According to HSE, BeO (Cmc2$_{1}$) has a magnetic moment per atom of 0.00 μB per atom. According to r²SCAN, Gd$_{2}$Bi (I4/mmm) has a magnetic moment per atom of 5.38 μB per atom. At the HSEsol level, AcCuMgS$_{3}$ (P2$_{1}$/m) shows a magnetic moment per atom of 0.00 μB per atom. According to r²SCAN, KLi2Gd2As3 (R-3m) has a magnetic moment per atom of 0.00 μB per atom. At the GGA-PBE level, CaO$_{2}$H$_{2}$-II shows a magnetic moment per atom of 0.00 μB per atom. At the HSEsol level, half-Heusler LiMgSb shows a magnetic moment per atom of 0.00 μB per atom. At the r²SCAN level, CeIr$_{4}$B$_{4}$ (P4$_{2}$/n) shows a magnetic moment per atom of 0.09 μB per atom. According to r²SCAN, La$_{2}$Re$_{2}$O$_{7}$ (Fd$\bar{3}$m) has a magnetic moment per atom of 0.00 μB per atom.